{"formula": "ordered AlP0.4As0.6", "sg": "I-4m2", "case": "+2% biaxial strain parallel to (110), zero out-of-plane strain", "xc": "GFN1-xTB (tight binding)", "energy relative to the unstrained cell [meV/atom]": 7.582, "mean in-plane stress, positive in tension [GPa]": 2.690}
{"formula": "HfTi2Pt4P4", "sg": "I-42m", "xc": "PBEsol", "hole mass (harmonic mean over directions) [m_e]": 1.529, "shear modulus (Hill average) [GPa]": 41.61, "Young's modulus (Hill average) [GPa]": 114.1, "elastic constant C11 [GPa]": 183.1, "elastic constant C12 [GPa]": 134.0}
{"formula": "GeTiV", "sg": "P4/nmm", "xc": "PET-OMat-S (machine-learned potential)", "volume [Å³ per atom]": 15.2}
{"formula": "In7Sn3", "sg": "C2/m", "xc": "SevenNet-0 (machine-learned potential)", "remark": "doubtful: it relaxed to a cell whose proportions differ from the given one's by over 8%", "shear modulus (Hill average) [GPa]": 2.45, "Young's modulus (Hill average) [GPa]": 7.16, "Poisson's ratio (Hill average)": 0.464, "longitudinal speed of sound in a polycrystal [km/s]": 2.284, "transverse speed of sound in a polycrystal [km/s]": 0.594, "elastic Debye temperature [K]": 66.63}
{"formula": "Ag2CaSe4Sn", "sg": "I-4", "xc": "r2SCAN", "remark": "doubtful", "lattice thermal conductivity across the c axis at 300 K [W/(m K)]": 0.358}
{"formula": "AlCu2GaOSe3", "sg": "P1", "case": "fixed Cu2InAlOSe3 cell", "xc": "HSE06", "calculated smallest direct gap [eV]": 1.597}
{"formula": "Pt3Ru", "sg": "Pm-3m", "xc": "r2SCAN", "density of states within about 0.4 eV of the Fermi level [states/eV per atom]": 1.403, "shear modulus (Hill average) [GPa]": 113.1, "Young's modulus (Hill average) [GPa]": 300.0, "highest zone-centre vibration of the computed cell [cm⁻¹]": 193.6, "Poisson's ratio (Hill average)": 0.327, "longitudinal speed of sound in a polycrystal [km/s]": 4.790}
{"formula": "In2AlBAs4", "sg": "Amm2", "case": "+0.75% biaxial strain in the (001) plane", "xc": "PBEsol", "volume [Å³ per atom]": 22.9}
{"formula": "Li3Sb (lithium antimonide)", "sg": "Fm-3m", "case": "+1.2% shear, axes [110] and [001]", "xc": "r²SCAN+D3(BJ)", "energy relative to the unstrained cell [meV/atom]": 0.424, "shear stress [GPa]": 0.669}
{"formula": "AgMg2GaTe4", "sg": "I-42m", "xc": "r2SCAN", "formation energy [eV per atom]": -0.69}
{"formula": "CaCsF6Sc", "sg": "P-6", "xc": "AK13", "mean electronic relative permittivity": 2.519, "long-wavelength refractive index (mean over directions)": 1.587, "birefringence (extraordinary less ordinary index)": 0.083}
{"formula": "YP5 (yttrium pentaphosphide)", "sg": "P21/m", "case": "+1.6% [010] uniaxial strain", "xc": "r²SCAN+D3(BJ)-ATM", "calculated band gap [eV]": 0.32}
{"formula": "GaInPSb", "sg": "Pmm2", "xc": "CHGNet 0.3.0 (machine-learned potential)", "remark": "doubtful: it relaxed to a cell whose proportions differ from the given one's by over 8%; without LO-TO splitting", "highest zone-center phonon [cm⁻¹]": 234}
{"formula": "ZrAlC2", "sg": "P4/mmm", "xc": "PBEsol", "volume [Å³ per atom]": 11.5}
{"formula": "HfRuTi4", "sg": "P4/mmm", "xc": "PET-MAD-S 1.6 (machine-learned potential)", "elastic constant C44 [GPa]": 72.69, "Poisson's ratio (Hill average)": 0.279, "longitudinal speed of sound in a polycrystal [km/s]": 4.812, "transverse speed of sound in a polycrystal [km/s]": 2.665, "elastic Debye temperature [K]": 341.9}
{"formula": "CaLiScIn", "sg": "F-43m", "case": "on the lattice of CaMgScIn", "xc": "SOGGA", "density of states within about 0.2 eV of the Fermi level [states/eV per atom]": 0.731, "mean Fermi velocity [10⁵ m/s]": 3.069}
{"formula": "CoZr3", "sg": "Cmcm", "xc": "r2SCAN", "remark": "without LO-TO splitting", "highest zone-center phonon [cm⁻¹]": 217}
{"formula": "Bi4SbSc5", "sg": "Immm", "xc": "PET-OMAD-S (machine-learned potential)", "bulk modulus [GPa]": 62}
{"formula": "AlBGa2P4", "sg": "Amm2", "case": "-4.5% [010] uniaxial strain, lateral dimensions fixed", "xc": "MACE-MPA-0 (machine-learned potential)", "energy relative to the unstrained cell [meV/atom]": 20.18, "uniaxial stress, positive in tension [GPa]": -7.923}
{"formula": "CoPt2Sc3", "sg": "P4/mmm", "xc": "r2SCAN", "bulk modulus [GPa]": 132}
{"formula": "Cl6K2RbSc", "sg": "R-3", "xc": "PET-OMat-S (machine-learned potential)", "shear modulus (Hill average) [GPa]": 5.39, "Young's modulus (Hill average) [GPa]": 14.41, "elastic constant C11 [GPa]": 23.68, "elastic constant C12 [GPa]": 13.43, "elastic constant C13 [GPa]": 9.71, "elastic constant C33 [GPa]": 20.01}
{"formula": "AlB2N2P", "sg": "I-4m2", "case": "at 20 GPa", "xc": "PBEsol", "calculated smallest direct gap [eV]": 0.819}
{"formula": "Pd7Sb", "sg": "Fm-3m", "xc": "r2SCAN", "density of states within about 0.2 eV of the Fermi level [states/eV per atom]": 1.151}
{"formula": "Ag3As11", "sg": "Cm", "case": "(001) in-plane biaxial strain of -2%", "xc": "AM05", "calculated band gap [eV]": 0.30}